First-principles data

formula  case  method  remark  valence band maximum of the slab's upper half relative to vacuum [eV]  lowest empty level of the top half of the slab, measured from vacuum [eV]
Ge(111) bearing one H per top Ge atom, following adsorption of 0.8 HF per nm²  1.25 nm² cell  r2SCAN+rVV10  a rebuilt layer, which a real surface needn't reach; this method missed its lab check on level shifts  -5.05  -4.23
hexagonal La2O3(0001) dosed from the pristine state to 5.8 adsorbed HF per nm²  1.20 nm² cell  HSE06//r2SCAN+rVV10  a rebuilt layer, which a real surface needn't reach  -4.93  -0.84
initially bare rutile GeO2(110) surface at HF coverage of 8.4 nm⁻²  1.07 nm² cell  HSE06//r2SCAN+rVV10  sensitive to the slab's thickness  -9.48  -4.70
GaN(0001), with OH on three in four of the top Ga atoms and H2O on the rest, after adsorbing 3.8 HCl per nm²  1.05 nm² cell  HSE06//r2SCAN+rVV10  a rebuilt layer, which a real surface needn't reach; the polar slab has an unscreened field; the starting surface has a lower form  -7.53  -3.17
initially bare (100) surface of MgO after O→S exchange of 2.8 per nm²  1.41 nm² cell  HSE06//r2SCAN+rVV10  -  -6.97  -1.70
SiO2(0001) α-quartz surface bearing 9.7 F atoms per square nanometre, after each of 1.4 O atoms per square nanometre was swapped for 2 F atoms  1.44 nm² cell  r2SCAN+rVV10  -  -9.59  -2.06
initially bare α-Al2O3(0001), after replacing 2.9 O per nm² by S  1.37 nm² cell  HSE06//r2SCAN+rVV10  a rebuilt layer, which a real surface needn't reach  -6.94  -3.10
initially clean, unterminated 4H-SiC(11-20) after adsorbing 29.8 nm⁻² of H  1.07 nm² cell  HSE06//r2SCAN+rVV10  a rebuilt layer, which a real surface needn't reach; r2SCAN+rVV10 missed its lab check on level shifts  -6.25  -2.10
In0.5Ga0.5As(110) surface carrying 1.4 adsorbed chlorine atoms per nm², with no adsorbates beforehand  1.46 nm² cell  r2SCAN+rVV10  a rebuilt layer, which a real surface needn't reach; the alloy is an ordered stand-in; this method missed its lab check on level shifts  -5.48  -4.32
diamond(100)-(2×1), with one H on each dimer atom, after adsorbing 2.0 O per nm²  1.01 nm² cell  r2SCAN+rVV10  a rebuilt layer, which a real surface needn't reach; this method missed its lab check on level shifts  -4.71  -0.49
bare Cu2O(111)  1.24 nm² cell  r2SCAN+rVV10  -  -5.18  -4.31
initially bare tetragonal SrTiO3(001), TiO2-ended, after replacing 2.5 O per nm² by 2 Br each  1.21 nm² cell  HSE06//r2SCAN+rVV10  a rebuilt layer, which a real surface needn't reach  -7.99  -5.04
β-phase Si3N4(0001) with 6.0 NH2 and 6.0 NH per nm² and 1.3 HF per nm² adsorbed on it  1.50 nm² cell  HSE06//r2SCAN+rVV10  -  -5.06  -0.67
surface-fluorinated bixbyite Y2O3(111) (3.1 × 10¹⁴ bridging F/cm²) after HF uptake of 2.1 × 10¹⁴ cm⁻²  1.94 nm² cell  HSE06//r2SCAN+rVV10  -  -6.31  -1.15
I adsorbed on clean Si(111)-2×2 (adatom and rest-atom structure), 5.2 atoms/nm²  1.53 nm² cell  HSE06//r2SCAN+rVV10  a rebuilt layer, which a real surface needn't reach; r2SCAN+rVV10 missed its lab check on level shifts  -5.67  -4.07
rearranged configuration of clean monoclinic ZrO2(001) after HCl adsorption at 11.2 molecules/nm²  1.07 nm² cell  HSE06//r2SCAN+rVV10  a rebuilt layer, which a real surface needn't reach  -8.89  -4.34